| crystal | space group | system | theory | remark | result |
|---|---|---|---|---|---|
| TaN | P-62m | migration of the carbon interstitial, C on the N site with that atom kicked out in the ground state, along the fastest diffusion direction, [001], CH4 and H2 at 1 bar each, assuming a dilute solution and no compound formation | PBEsol + harmonic transition-state theory on rescaled r²SCAN geometries and vibrations | not checked against measurements; the lowest interstitial has a host atom off its site, which may take a high barrier to reach; in the undisturbed crystal it would dissolve less, bind to vacancies much more strongly and perhaps move faster; one saddle of the network is mostly a move of host atoms, with an assumed prefactor; a lower path may have been missed; reaching this path from the most stable site may cost more | log10 of the permeability in atoms/(m s) (100 °C) -74.5; log10 of the permeability in atoms/(m s) (400 °C) -29.2; log10 of the permeability in atoms/(m s) (800 °C) -7.9 |
| the reaction Ru(acac)2(CO)2* → Ru(acac)2(CO)* + CO* on Ru/Si-terminated CsCl-type RuSi(110) | - | acac: acetylacetonate | r²SCAN+rVV10//rev-vdW-DF2 | the same calculation in rev-vdW-DF2 missed its lab check | activation barrier from the adsorbed reactant 0.31 eV |
| the gas-phase dissociation AsMe2(OiPr) → AsMe2 + OiPr | - | - | PBE0-D3(BJ)//ωB97X-D3(BJ) | not checked against measurements | bond dissociation energy at 0 K 2.96 eV |
| diamond(111), with one H on each top C atom, after replacing 18.3 H per nm² by F | - | removal of one surface atom as CF2(g), 0.88 nm^2 surface supercell | r²SCAN+rVV10 | not checked against measurements; an upper bound | removal energy (at the easiest site found, with any ligands taken from the surface) 7.98 eV |
| wurtzite ZnO(0001) film sandwiched between two Mo(110) electrodes under short-circuit boundary conditions | - | 8 cation planes thick, bcc Mo strained to fit the film, single domain, at the interface that the polarization points away from | r²SCAN+rVV10 | not checked against measurements; an interface reacted | areal density of contacts from the film's O to the electrode's Mo 24.4 per nm²; shortest length of contacts from the film's O to the electrode's Mo 2.03 Å; mean length of contacts from the film's O to the electrode's Mo 2.18 Å; areal density of contacts from the film's Zn to the electrode's Mo 24.4 per nm²; shortest length of contacts from the film's Zn to the electrode's Mo 2.66 Å; mean length of contacts from the film's Zn to the electrode's Mo 2.89 Å |
| an O vacancy near the interface of amorphous SiO2 on β-Ga2O3(010) | - | 2.4 Å into the β-Ga2O3 from interface 1, at a site bonded to 4 Ga | HISS | one site in one model; the same calculation in HSE06 missed its lab check | effective correlation energy U (charge +1) -0.78 eV |
| gaseous Et2O | - | name: diethyl ether | binary-encounter-Bethe (BEB) theory on G0W0 levels//ωB97X-D3(BJ) | not checked against measurements | total electron-impact ionization cross section at 12 eV 0.199 Å²; total electron-impact ionization cross section at 15 eV 1.26 Å²; total electron-impact ionization cross section at 20 eV 4.15 Å²; total electron-impact ionization cross section at 30 eV 8.70 Å²; total electron-impact ionization cross section at 50 eV 12.6 Å²; total electron-impact ionization cross section at 70 eV 13.5 Å² |
| SiH2Cl2* → SiH2Cl* + Cl* step on IrSi(011) with Si termination, axes b < a < c, and 5.1 F per nm² preadsorbed | - | cell cross-section 1.57 nm^2 | harmonic transition-state theory on rev-vdW-DF2 | this method missed its lab check on clean surfaces' barriers; it may split as it lands; only an estimate, as no saddle converged | log10 of the forward rate constant in s⁻¹ (200 °C) 4.7; log10 of the forward rate constant in s⁻¹ (300 °C) 6.1; log10 of the forward rate constant in s⁻¹ (400 °C) 7.0 |
| O interstitial near the amorphous HfO2/amorphous SiO2 interface | - | 1.0 Å into amorphous HfO2 from interface 2, bonded to 2 Hf + 1 O at charge +2 and to 2 Hf + 1 Si at charge -2 | DFT (r2SCAN) | one site in one model; the defect moves or rebonds away from this site; not converged with the cell's size; the same calculation in HSE06 missed its lab check | effective correlation energy U (charge -1) -0.39 eV |
| AlN | P63mc | substitutional V on the Al site at a pure-edge threading dislocation (b = a), Burgers vector 1/3⟨11-20⟩, line along [0001], glide plane (1-100), core structure: 4 ring, one defect per 10.0 Å of line | HSE06 on r²SCAN geometries | not checked against measurements | most stable charge state (at the core, Fermi level at mid-gap) 0.00 e; most stable charge state (in the bulk, Fermi level at mid-gap) 0.00 e; transition level above the bulk valence band (+2/+1, at the core) 1.53 eV; transition level above the bulk valence band (+1/0, at the core) 1.88 eV; transition level above the bulk valence band (0/-1, at the core) 3.39 eV; transition level above the bulk valence band (+2/+1, in the bulk) 1.32 eV |
| indium zinc oxide (amorphous, 5 In per 1 Zn) | - | O atom (bonded to 4 In at 2.19 to 2.44 Å), defect-free quenched configuration #4 | r²SCAN with semicore states | such values missed their lab check; a learned potential made the glass | quadrupole coupling C_Q of ¹⁷O 2.56 MHz |
| baddeleyite (ZrO2) | - | defect pair of the hydrogen interstitial and an yttrium dopant on a zirconium site, charge -1, spin 1/2, about C1 symmetry, nucleus: Zr with 7 O at 2.08 to 2.26 Å, 3.24 Å from the atom with the most spin | r²SCAN on HSE06 geometries | this charge is never the stable one | net spin on the atom (in its Voronoi cell) 0.153 electrons |
| indium gallium oxide (amorphous, 2 In per 1 Ga) | - | O atom (bonded to 2 In and 1 Ga; to 3 In and 1 Ga without the defect; 2.98 Å from the defect) at interstitial H (charge -1; as a hydroxyl; nearest metals In at 2.8 Å, In at 2.8 Å, In at 3.0 Å, In at 3.0 Å and In at 3.2 Å) | HSE06 on r²SCAN geometries | such values missed their lab check; a learned potential made the glass; metals trap two of the electrons, and in HSE06 such forms are almost never as stable as charge +1; includes a lasting rearrangement of the glass | quadrupole coupling C_Q of ¹⁷O 5.91 MHz |
| product complex of the gas-phase ligand exchange MoO2I2 + Al(N(CH3)2)3 → MoO2(N(CH3)2)I + Al(N(CH3)2)2I | - | in the singlet electronic state | r²SCAN-D4//ωB97X-D3(BJ) | not checked against measurements | enthalpy at 298 K relative to the separated reactants -215.7 kJ/mol |
| solid Pt(C9H12F6NO2)2 (C9H12F6NO2 has SMILES COCCN=C(C)CC([O-])(C(F)(F)F)C(F)(F)F) | - | hypothetical molecular crystal built by substitution in the Pd analogue's structure, P-1, 1 f.u. in the primitive cell | PBE0-D4//rev-vdW-DF2 | the same calculation in rev-vdW-DF2 missed its lab check on differences between like compounds; melting and decomposition are ignored; this method overstates metal-organics' vapor pressures, on average over tenfold | log10 of the vapor pressure in Pa (25 °C) -4.4; log10 of the vapor pressure in Pa (175 °C) 3.3; log10 of the vapor pressure in Pa (225 °C) 4.9; log10 of the vapor pressure in Pa (275 °C) 6.1; sublimation temperature at a vapor pressure of 1 Torr 415 K |
| HfZrO4 | Pc | La on Hf's site next to Y on Hf's site, polar orthorhombic phase, Hf and Zr in alternate (001) planes, charge 0, atom: Zr with 7 O at 2.04 to 2.51 Å, 3.7 Å from the defect | r²SCAN ΔSCF | such values missed their lab check, which had only other elements | core-level Zr 3d binding-energy shift (relative to the perfect crystal) 0.29 eV; initial-state part of the Zr 3d shift (relative to the perfect crystal) 0.34 eV; final-state (screening) part of the Zr 3d shift (relative to the perfect crystal) -0.05 eV |
| A-La2O3 | - | defect pair of the hydrogen interstitial and a silicon dopant on a lanthanum site, in the q = -2 charge state | DFT (r2SCAN) | such values missed their lab check | initial-state O 1s binding-energy shift from the perfect crystal (one atom 0.6 Å from the defect's centre) 0.33 eV; initial-state O 1s binding-energy shift from the perfect crystal (one atom 2.7 Å from the defect's centre) 0.52 eV; initial-state O 1s binding-energy shift from the perfect crystal (one atom 2.8 Å from the defect's centre) -0.16 eV; initial-state O 1s binding-energy shift from the perfect crystal (one atom 2.9 Å from the defect's centre) -0.05 eV; initial-state O 1s binding-energy shift from the perfect crystal (one atom 3.2 Å from the defect's centre) -0.15 eV; initial-state O 1s binding-energy shift from the perfect crystal (one atom 3.3 Å from the defect's centre) 0.31 eV |
| rhombohedral perovskite LaAlO3 | - | cobalt dopant on an aluminum site, M_tot = 3 μ_B at q = -1, M_tot = 2 μ_B at q = -2 | hybrid DFT (HSE06) | such energies were too low in their lab check | vertical photoionization energy (electron release from charge -2) 1.26 eV; vertical emission energy if radiative (hole capture at charge -2) 4.20 eV |
| baddeleyite-type HfO2 | - | defect pair of a tantalum dopant on a hafnium site and an indium dopant on a hafnium site, charge +1, spin 1/2, about C1 symmetry, nucleus: Ta with 7 O at 1.93 to 2.25 Å, part of the defect, 3.71 Å from the atom with the most spin | r²SCAN on HSE06 geometries | - | net spin on the atom (in its Voronoi cell) -0.003 electrons |
| anatase TiO2 with 1 In for Ti and 1 interstitial Li in 16 formula units | - | lowest arrangement found, stress-free | r²SCAN+rVV10 | this method missed its lab check; the rutile cell can't hold a distortion that may lower it; these methods wrongly put other TiO2 phases below rutile | energy relative to the rutile phase -2.9 meV per formula unit |
| α-cristobalite SiO2(101) with 4.9 single silanols per nm² | - | band of the O-H stretch of OH bonded to Hf and Ta (one mode per cell) at the reacting site after the step Ta-O-H* + HfCl4 → Ta-O-HfCl3* + HCl (earlier: TaCl5 binds at O-H and loses Cl as HCl, then H2O replaces the grafted group's Cl with OH, releasing HCl (four times)), 1.6 nm² cell | rev-vdW-DF2 | the product may have lower forms | mean length of the stretching bonds 0.972 Å |
| noncentrosymmetric orthorhombic Pca2₁ polymorph of Hf0.5Zr0.5O2 | - | (011) film, equibiaxial strain +1%, one SQS realization (Hf16Zr16O64), lowest unconstrained path found for polarization switching in 32 f.u. | HSE06 on r²SCAN+rVV10 geometries | the saddle is unconfirmed | calculated band gap (at the transition state) 5.86 eV |
| Ge(110) surface with each topmost Ge atom bonded to one F atom | - | etch step (*Ge)GeF3 + HF(g) → *GeH + GeF4(g) (HF breaking the last Ge-Ge back bond; once the site has reacted with 2 F2), supercell cross-section 1.36 nm² | HSE06-D3(BJ)//r²SCAN+rVV10 with a ωB97M-V cluster correction | r2SCAN+rVV10 missed its lab check on barriers | activation barrier (from the adsorbed state) 2.33 eV; transition-state energy (relative to the separated reactants) 2.10 eV |
| otherwise H-covered Si(110) | - | band of the bend of SiH bonded to three Si (the lower in wavenumber of 2 such; one mode per cell) beside the reacting site before the step SiH3CH3(g) → SiH2CH3* + H* (at two bonded surface atoms (bare Si and bare Si)), 1.3 nm² cell | DFT-PBEsol | not checked against measurements | infrared intensity (per cell, field normal to the surface) 0.3 km/mol |